Computed values

According to r2SCAN, AlGaNAs (R3m, rhombohedral) has a density of electronic states g(E) within roughly 0.2 eV on either side of the Fermi level of 0.114 states/eV per atom.